Calculated properties

compound; symmetry; method; result
tetragonal Hf3Ir5B2; No. 127; r²SCAN; "unscreened Drude ħω_p 4.91 eV; minimum principal-axis bare plasma energy ħω_p,min 0.90 eV; energy of the lowest-lying plasmon 21.44 eV; solar-weighted absorptance of an optically thick sample 44 %; visible transmittance T_vis at a film thickness of 10 nm 21 %; width of the hyperbolic region 1.56 eV"
triclinic RaSr3Co4O12; No. 1; r²SCAN+U shifted to the HSE06 gap; "refractive index n (λ → ∞) 2.33; electronic contribution to the dielectric constant 5.44; real refractive index (589 nm) 2.51; long-wavelength refractive-index anisotropy 0.306; 589 nm birefringence 0.375; Abbe number Vd 8.6"
triclinic C24H16Cd2N14O6; No. 2; r²SCAN + SOC; r2SCAN-calculated gap including spin-orbit effects 2.12 eV
KNiPuF6; P312; r²SCAN+U shifted to the HSE06 gap; "refractive index n (λ → ∞) 1.45; electronic contribution to the dielectric constant 2.10; real refractive index (589 nm) 1.46; long-wavelength refractive-index anisotropy 0.036; 589 nm birefringence 0.038; Abbe number Vd 67"